First-principles data

[rev-vdW-DF2] Co3Fe2Pt4Mn (P2/m) (remark: doubtful: it includes the strain energy of another functional's geometry): energy of mixing ΔE_mix (reference states: MnPt4Co5 and MnPt4Fe5, both in space group P4/m) = 1.395 meV atom⁻¹